Computed values

At the PBE0 level, manganese(II) aluminate spinel (space group Fd-3m, No. 227) shows a theoretical least direct gap of 5.35 eV.

According to r²SCANh, SrCu2O2 (space group I4_1/amd, No. 141) has a theoretical least direct gap of 2.91 eV. Experimentally, it has a band gap of 3.2 eV (p-type).